Relaxed structures from a DFT study of B on Ga's site at the Ga core of the Lomer edge dislocation in GaAs (F-43m)

They can include metastable forms and reference structures, such as a clean host or a free molecule. Learned potentials proposed many of the starting structures, and made any amorphous part.

The defect in the dipole's cell (As280BGa279), relaxed in r2SCAN:
560
Lattice="19.9079 -20.1493 -2.0116 19.9108 20.1493 1.9971 0 0 16.0337" pbc="T T T"
Ga 19.951 -18.003 -0.008
As 22.046 -16.563 -0.009
As 18.075 -16.511 -0.008
Ga 20.448 -12.251 -0.009
Ga 24.448 -12.29 -0.015
Ga 16.548 -12.141 -0.006
Ga 12.631 -11.977 -0.005
As 26.546 -10.925 -0.028
As 18.537 -10.756 -0.007
As 22.465 -10.819 -0.011
As 10.615 -10.672 -0.005
As 14.64 -10.678 -0.006
Ga 8.633 -6.672 -0.004
Ga 12.597 -6.672 -0.006
Ga 16.499 -6.564 -0.006
Ga 20.369 -6.477 -0.009
Ga 24.383 -6.478 -0.011
Ga 28.47 -6.383 -0.012
Ga 32.581 -6.384 -0.013
As 10.615 -5.358 -0.005
As 6.726 -5.223 -0.004
As 14.505 -5.223 -0.005
As 18.355 -5.037 -0.008
As 22.322 -5.033 -0.009
As 26.358 -4.979 -0.011
As 34.692 -4.98 -0.013
As 30.525 -4.858 -0.012
Ga 9.399 -1.23 -0.005
Ga 11.832 -1.23 -0.004
Ga 5.554 -0.819 -0.002
Ga 15.677 -0.818 -0.007
Ga 1.538 -0.745 -0.001
Ga 19.693 -0.744 -0.008
Ga 23.728 -0.7 -0.009
Ga 37.323 -0.7 -0.014
Ga 27.819 -0.622 -0.01
Ga 33.232 -0.621 -0.012
As 10.617 3.334 1.763
Ga 13.029 1.97 1.95
As 19.558 -19.405 1.996
Ga 18.292 -15.095 1.997
Ga 22.259 -15.142 1.997
As 20.33 -13.673 1.996
As 24.347 -13.737 1.995
As 16.477 -13.518 1.998
Ga 18.533 -9.361 1.997
Ga 22.46 -9.372 1.992
Ga 26.516 -9.419 1.981
Ga 10.615 -9.329 2
Ga 14.627 -9.331 1.998
As 8.606 -8.014 2.001
As 12.624 -8.014 1.999
As 16.58 -7.933 1.998
As 20.474 -7.902 1.995
As 24.476 -7.945 1.988
As 28.513 -7.883 1.991
Ga 10.615 -4.023 1.998
Ga 6.845 -3.86 1.999
Ga 14.386 -3.861 1.997
Ga 18.158 -3.623 1.997
Ga 22.132 -3.6 1.995
Ga 26.222 -3.522 1.993
Ga 34.83 -3.523 1.991
Ga 30.526 -3.364 1.993
As 8.79 -2.506 1.997
As 12.441 -2.508 1.998
As 5.123 -2.209 2.002
As 16.107 -2.208 1.997
As 20.049 -2.15 1.997
As 24.059 -2.119 1.995
As 36.991 -2.119 1.99
As 28.224 -2.025 1.994
As 32.827 -2.025 1.992
Ga 8.203 1.97 1.953
Ga 4.05 2.097 2.002
Ga 17.182 2.098 1.996
Ga 21.189 2.146 1.995
Ga 25.127 2.206 1.995
Ga 35.924 2.206 1.99
Ga 28.791 2.683 1.993
Ga 32.259 2.682 1.992
As 6.232 3.472 2.004
As 14.999 3.472 2.001
As 19.094 3.586 1.997
As 23.065 3.638 1.996
As 26.768 3.933 1.994
As 34.282 3.933 1.992
As 30.526 4.278 1.993
Ga 8.652 7.657 1.975
Ga 12.581 7.657 1.974
Ga 16.693 7.859 1.993
Ga 20.694 7.898 1.996
Ga 24.592 8.008 1.995
Ga 28.51 8.172 1.994
As 10.616 9.236 2
As 14.595 9.224 1.982
As 18.676 9.329 1.996
As 22.603 9.394 1.995
As 26.501 9.471 1.994
Ga 24.643 13.585 1.994
Ga 16.76 13.671 1.997
Ga 20.772 13.672 1.997
As 18.819 15.117 1.997
As 22.786 15.112 1.996
Ga 10.616 4.663 3.94
Ga 19.95 -18.004 4.001
As 22.044 -16.566 4
As 18.073 -16.512 4.001
Ga 20.44 -12.25 4.001
Ga 24.431 -12.286 4
Ga 16.544 -12.14 4.003
Ga 12.63 -11.976 4.004
As 26.511 -10.888 3.999
As 18.532 -10.754 4.002
As 22.453 -10.813 4
As 10.615 -10.671 4.005
As 14.637 -10.676 4.003
Ga 8.633 -6.67 4.005
Ga 12.597 -6.67 4.003
Ga 16.497 -6.562 4.002
Ga 20.367 -6.477 3.999
Ga 24.383 -6.478 3.994
Ga 28.468 -6.383 3.996
Ga 32.582 -6.383 3.995
As 10.615 -5.355 4.003
As 6.727 -5.22 4.005
As 14.504 -5.22 4.003
As 18.354 -5.035 4.001
As 22.322 -5.033 3.998
As 26.358 -4.979 3.997
As 34.692 -4.98 3.995
As 30.525 -4.859 3.996
Ga 9.4 -1.229 3.998
Ga 11.831 -1.229 3.998
Ga 5.574 -0.804 3.995
Ga 15.657 -0.804 3.99
Ga 1.544 -0.744 4.008
Ga 19.688 -0.744 4.001
Ga 23.726 -0.7 3.999
Ga 37.325 -0.7 3.994
Ga 27.818 -0.622 3.998
Ga 33.233 -0.622 3.996
As 7.784 0.567 3.974
As 13.447 0.568 3.971
As 3.683 0.696 4.008
As 17.547 0.697 4.001
As 21.582 0.745 4
As 25.621 0.816 4
As 35.431 0.817 3.994
As 29.281 1.344 3.997
As 31.769 1.343 3.996
Ga 6.402 4.911 4.01
Ga 14.831 4.91 4.006
Ga 18.882 5.008 4.002
Ga 22.849 5.053 4.001
Ga 26.679 5.307 3.999
Ga 34.373 5.306 3.996
Ga 30.526 5.579 3.997
As 8.579 6.215 4.011
As 12.653 6.215 4.01
As 16.793 6.412 4.002
As 20.811 6.476 4.001
As 24.663 6.631 3.999
As 28.516 6.838 3.998
As 32.536 6.838 3.996
Ga 10.617 10.742 4.005
Ga 14.626 10.73 3.99
Ga 18.682 10.777 4
Ga 22.609 10.788 3.999
Ga 26.514 10.818 3.999
As 16.666 12.204 3.997
As 20.666 12.247 4
As 24.561 12.217 3.999
As 12.629 12.267 4.002
Ga 19.01 16.55 4.001
Ga 22.984 16.526 4.001
As 21.093 17.999 4.001
As 19.555 -19.405 6.005
Ga 18.291 -15.096 6.005
Ga 22.257 -15.143 6.004
As 20.328 -13.673 6.005
As 24.346 -13.739 6.003
As 16.476 -13.519 6.007
Ga 18.529 -9.359 6.006
Ga 22.453 -9.368 6.004
Ga 26.5 -9.395 6.003
Ga 10.615 -9.327 6.009
Ga 14.625 -9.329 6.007
As 8.607 -8.011 6.01
As 12.623 -8.01 6.008
As 16.577 -7.931 6.007
As 20.469 -7.898 6.006
As 24.464 -7.932 6.003
As 28.511 -7.878 6.002
Ga 10.615 -4.016 6.004
Ga 6.847 -3.857 6.008
Ga 14.385 -3.857 6.006
Ga 18.152 -3.618 6.003
Ga 22.132 -3.602 6.004
Ga 26.221 -3.524 6.002
Ga 34.831 -3.524 6
Ga 30.526 -3.365 6.002
As 8.789 -2.499 6.004
As 12.441 -2.5 6.005
As 5.13 -2.2 6.004
As 16.101 -2.199 5.999
As 20.048 -2.15 6.005
As 24.058 -2.12 6.003
As 36.992 -2.12 5.999
As 28.223 -2.026 6.002
As 32.828 -2.026 6
Ga 8.196 1.917 6
Ga 13.035 1.917 5.997
Ga 4.056 2.1 6.013
Ga 17.176 2.1 6.006
Ga 21.19 2.145 6.004
Ga 25.128 2.205 6.004
Ga 35.923 2.206 5.999
Ga 28.792 2.682 6.002
Ga 32.259 2.681 6
As 10.616 3.12 5.968
As 6.244 3.466 6.011
As 14.988 3.466 6.007
As 19.096 3.583 6.006
As 23.067 3.636 6.005
As 26.769 3.933 6.002
As 34.282 3.932 6
As 30.526 4.278 6.001
Ga 8.599 7.72 6.013
Ga 12.634 7.72 6.012
Ga 16.71 7.863 6.007
Ga 20.702 7.899 6.005
Ga 24.597 8.009 6.004
Ga 28.511 8.173 6.003
As 10.617 9.242 6.011
As 14.63 9.261 6.009
As 18.688 9.335 6.007
As 22.609 9.396 6.004
As 26.503 9.473 6.004
Ga 24.645 13.587 6.003
Ga 16.76 13.671 6.003
Ga 20.774 13.672 6.004
As 18.82 15.116 6.004
As 22.787 15.114 6.005
Ga 19.95 -18.004 8.01
As 22.044 -16.566 8.008
As 18.073 -16.512 8.009
Ga 20.44 -12.25 8.009
Ga 24.431 -12.286 8.007
Ga 16.544 -12.14 8.011
Ga 12.63 -11.976 8.012
As 26.511 -10.888 8.006
As 18.532 -10.754 8.01
As 22.453 -10.814 8.008
As 10.615 -10.671 8.013
As 14.637 -10.676 8.011
Ga 8.635 -6.666 8.014
Ga 12.595 -6.665 8.012
Ga 16.496 -6.56 8.011
Ga 20.364 -6.474 8.01
Ga 24.382 -6.478 8.012
Ga 28.468 -6.383 8.008
Ga 32.582 -6.383 8.007
As 10.615 -5.347 8.012
As 6.727 -5.217 8.014
As 14.503 -5.217 8.012
As 18.35 -5.03 8.01
As 22.321 -5.033 8.011
As 26.357 -4.979 8.008
As 34.693 -4.979 8.006
As 30.525 -4.859 8.007
Ga 9.399 -1.231 8.012
Ga 11.832 -1.231 8.013
Ga 5.563 -0.813 8.015
Ga 15.668 -0.813 8.01
Ga 1.541 -0.743 8.016
Ga 19.69 -0.743 8.009
Ga 23.727 -0.7 8.008
Ga 37.324 -0.7 8.003
Ga 27.819 -0.623 8.007
Ga 33.232 -0.622 8.005
As 7.759 0.543 8.014
As 13.472 0.543 8.011
As 3.679 0.695 8.016
As 17.552 0.696 8.009
As 21.585 0.744 8.008
As 25.622 0.815 8.008
As 35.43 0.816 8.003
As 29.281 1.343 8.006
As 31.769 1.343 8.005
Ga 10.616 4.635 8.013
Ga 6.402 4.908 8.015
Ga 14.831 4.908 8.011
Ga 18.884 5.007 8.01
Ga 22.85 5.053 8.009
Ga 26.679 5.306 8.007
Ga 34.372 5.306 8.004
Ga 30.526 5.578 8.006
As 8.581 6.212 8.014
As 12.652 6.212 8.012
As 16.795 6.41 8.011
As 20.813 6.475 8.01
As 24.664 6.631 8.008
As 28.516 6.838 8.007
As 32.535 6.838 8.005
Ga 10.617 10.747 8.013
Ga 14.642 10.754 8.012
Ga 18.689 10.781 8.011
Ga 22.612 10.79 8.009
Ga 26.516 10.82 8.008
As 16.678 12.216 8.012
As 24.564 12.219 8.008
As 12.63 12.271 8.013
As 20.672 12.251 8.01
Ga 19.01 16.548 8.01
Ga 22.989 16.531 8.007
As 21.093 17.999 8.009
As 19.557 -19.404 10.015
Ga 18.292 -15.095 10.013
Ga 22.259 -15.142 10.012
As 20.33 -13.673 10.013
As 24.347 -13.738 10.012
As 16.477 -13.518 10.015
Ga 18.532 -9.36 10.015
Ga 22.459 -9.371 10.015
Ga 26.516 -9.42 10.025
Ga 10.615 -9.328 10.017
Ga 14.626 -9.329 10.015
As 8.606 -8.011 10.017
As 12.623 -8.011 10.015
As 16.579 -7.932 10.015
As 20.474 -7.901 10.014
As 24.476 -7.945 10.018
As 28.513 -7.883 10.013
Ga 10.615 -4.016 10.021
Ga 6.847 -3.856 10.019
Ga 14.384 -3.856 10.017
Ga 18.152 -3.617 10.016
Ga 22.13 -3.599 10.014
Ga 26.221 -3.522 10.012
Ga 34.83 -3.523 10.01
Ga 30.526 -3.364 10.011
As 8.789 -2.499 10.02
As 12.441 -2.5 10.021
As 5.13 -2.2 10.025
As 16.101 -2.199 10.02
As 20.047 -2.148 10.014
As 24.058 -2.119 10.013
As 36.992 -2.119 10.008
As 28.223 -2.025 10.011
As 32.828 -2.025 10.009
Ga 8.196 1.917 10.028
Ga 13.036 1.917 10.025
Ga 4.056 2.1 10.019
Ga 17.176 2.1 10.013
Ga 21.19 2.145 10.013
Ga 25.128 2.205 10.013
Ga 35.923 2.205 10.007
Ga 28.792 2.682 10.01
Ga 32.259 2.681 10.009
As 6.244 3.466 10.018
As 14.988 3.465 10.015
As 19.096 3.583 10.014
As 23.067 3.636 10.013
As 26.769 3.932 10.011
As 34.282 3.932 10.009
As 30.526 4.278 10.01
Ga 8.599 7.719 10.015
Ga 12.634 7.719 10.013
Ga 16.71 7.863 10.015
Ga 20.702 7.899 10.014
Ga 24.597 8.009 10.012
Ga 28.511 8.173 10.011
As 10.617 9.241 10.016
As 14.63 9.261 10.015
As 18.688 9.335 10.015
As 22.609 9.396 10.012
As 26.503 9.473 10.012
Ga 24.646 13.589 10.012
Ga 16.76 13.671 10.021
Ga 20.777 13.676 10.015
As 18.821 15.117 10.017
As 22.791 15.119 10.014
As 10.616 3.119 10.057
Ga 19.951 -18.003 12.019
As 22.046 -16.563 12.017
As 18.075 -16.511 12.018
Ga 20.448 -12.251 12.018
Ga 24.448 -12.291 12.022
Ga 16.548 -12.141 12.019
Ga 12.631 -11.977 12.02
As 26.546 -10.926 12.034
As 18.537 -10.756 12.019
As 22.465 -10.819 12.018
As 10.615 -10.672 12.021
As 14.64 -10.677 12.019
Ga 8.633 -6.67 12.022
Ga 12.597 -6.669 12.02
Ga 16.497 -6.562 12.019
Ga 20.368 -6.476 12.017
Ga 24.382 -6.478 12.017
Ga 28.47 -6.384 12.016
Ga 32.581 -6.384 12.015
As 10.615 -5.355 12.022
As 6.727 -5.22 12.022
As 14.504 -5.22 12.02
As 18.355 -5.035 12.017
As 22.322 -5.033 12.017
As 26.358 -4.979 12.016
As 34.692 -4.98 12.014
As 30.525 -4.858 12.015
Ga 9.4 -1.229 12.027
Ga 11.832 -1.229 12.027
Ga 5.573 -0.804 12.034
Ga 15.657 -0.804 12.029
Ga 1.544 -0.743 12.025
Ga 19.688 -0.743 12.018
Ga 23.726 -0.699 12.017
Ga 37.325 -0.699 12.012
Ga 27.818 -0.622 12.015
Ga 33.233 -0.621 12.013
As 13.448 0.566 12.05
As 3.683 0.697 12.024
As 17.547 0.697 12.018
As 21.582 0.745 12.018
As 25.621 0.817 12.017
As 35.431 0.818 12.012
As 29.281 1.344 12.015
As 31.769 1.343 12.014
Ga 6.401 4.91 12.02
Ga 14.832 4.91 12.016
Ga 18.882 5.007 12.017
Ga 22.849 5.053 12.017
Ga 26.679 5.306 12.015
Ga 34.373 5.306 12.013
Ga 30.526 5.578 12.014
As 8.579 6.215 12.016
As 12.654 6.214 12.014
As 16.794 6.412 12.02
As 20.811 6.476 12.018
As 24.664 6.631 12.016
As 28.516 6.837 12.015
As 32.536 6.838 12.013
Ga 10.617 10.741 12.022
Ga 14.626 10.73 12.034
Ga 18.683 10.778 12.022
Ga 22.61 10.789 12.017
Ga 26.515 10.819 12.016
As 16.666 12.204 12.027
As 20.667 12.248 12.019
As 24.562 12.218 12.016
As 12.628 12.266 12.024
Ga 22.99 16.532 12.02
Ga 19.012 16.55 12.02
As 21.095 18.001 12.018
As 7.782 0.566 12.053
Ga 10.617 4.663 12.086
As 19.554 -19.405 14.022
Ga 18.305 -15.095 14.022
Ga 22.291 -15.142 14.021
As 20.352 -13.676 14.021
As 24.406 -13.749 14.02
As 16.485 -13.519 14.023
Ga 18.533 -9.361 14.022
Ga 22.459 -9.371 14.02
Ga 26.509 -9.414 14.02
Ga 10.615 -9.329 14.025
Ga 14.627 -9.331 14.023
As 8.606 -8.014 14.025
As 12.624 -8.014 14.023
As 16.58 -7.933 14.023
As 20.475 -7.902 14.021
As 24.473 -7.941 14.02
As 28.512 -7.883 14.019
Ga 10.615 -4.023 14.027
Ga 6.845 -3.86 14.027
Ga 14.386 -3.861 14.025
Ga 18.158 -3.623 14.021
Ga 22.132 -3.6 14.021
Ga 26.222 -3.522 14.019
Ga 34.829 -3.523 14.017
Ga 30.526 -3.363 14.018
As 8.79 -2.506 14.027
As 12.441 -2.508 14.028
As 5.123 -2.209 14.028
As 16.107 -2.208 14.023
As 20.049 -2.15 14.021
As 24.059 -2.12 14.021
As 36.991 -2.119 14.016
As 28.224 -2.025 14.019
As 32.828 -2.025 14.017
Ga 4.05 2.098 14.029
Ga 17.182 2.098 14.023
Ga 21.189 2.146 14.022
Ga 25.127 2.206 14.022
Ga 35.924 2.207 14.016
Ga 28.791 2.683 14.019
Ga 32.259 2.682 14.018
As 6.233 3.471 14.025
As 14.999 3.471 14.022
As 19.094 3.586 14.023
As 23.065 3.638 14.022
As 26.768 3.933 14.02
As 34.283 3.933 14.017
As 30.526 4.278 14.018
Ga 16.693 7.858 14.029
Ga 20.694 7.898 14.023
Ga 24.593 8.009 14.02
Ga 28.51 8.172 14.019
As 10.616 9.236 14.027
As 14.595 9.223 14.043
As 18.676 9.33 14.025
As 22.603 9.394 14.021
As 26.501 9.472 14.019
Ga 24.644 13.587 14.02
Ga 16.76 13.671 14.026
Ga 20.773 13.673 14.023
As 18.82 15.117 14.023
As 22.786 15.114 14.021
Ga 8.203 1.968 14.073
Ga 13.029 1.969 14.07
Ga 8.653 7.656 14.053
Ga 12.579 7.656 14.05
As 10.617 3.333 14.264
As 7.75 0.538 16.03
As 13.48 0.538 16.027
As 3.675 0.694 16.033
As 17.556 0.694 16.026
As 21.586 0.745 16.025
As 25.622 0.817 16.025
As 35.429 0.818 16.02
As 29.281 1.344 16.023
As 31.769 1.344 16.022
B 10.618 4.68 16.031
Ga 6.483 4.887 16.031
Ga 14.75 4.887 16.028
Ga 18.85 5.007 16.026
Ga 22.836 5.054 16.026
Ga 26.673 5.307 16.024
Ga 34.378 5.307 16.021
Ga 30.526 5.579 16.022
As 8.799 6.05 16.031
As 12.434 6.051 16.029
As 16.735 6.4 16.028
As 20.789 6.473 16.026
As 24.655 6.63 16.024
As 28.513 6.837 16.023
As 32.538 6.837 16.021
Ga 10.617 10.74 16.031
Ga 14.633 10.735 16.029
Ga 18.682 10.777 16.028
Ga 22.608 10.789 16.025
Ga 26.514 10.818 16.024
As 16.668 12.208 16.028
As 20.666 12.247 16.026
As 24.561 12.217 16.024
As 12.629 12.266 16.03
Ga 19.01 16.55 16.027
Ga 22.983 16.526 16.025
As 21.092 18 16.025
